crystal & symmetry & system & theory & lattice parameter a [angstrom] & unit cell dimension c [angstrom] & average bond length at the dopant site (12 nearest neighbors) [angstrom] & ΔV/V (per-atom volumes) [%] \\
\hline
Ru4Pt & P63/mmc & Pd substituting for Pt, 25% Pd & r²SCAN & 2.714 & 21.69 & 2.736 & -0.165 \\